Compound & Symmetry & Theory & Bulk modulus B_0 [GPa] \\
\hline
AsGaNi6 & Fm-3m, cubic & r²SCAN & 206 \\
In2Pt2Sc & Pmmn, orthorhombic & r2SCAN+rVV10 & 125 \\
InLa2Te & Cmcm, orthorhombic & r2SCAN+rVV10 & 56 \\
Pt4S3Se & P-4m2, tetragonal & r²SCAN & 137 \\
Ir2NiSc4 & I4/mmm, tetragonal & r²SCAN & 106 \\
SeSi2 & Cmcm, orthorhombic & r2SCAN+D4 & 37 \\
LiO7P2V & P21, monoclinic & r2SCAN+rVV10 & 70 \\
O24Sc7V9 & P1, triclinic & r2SCAN+U & 196 \\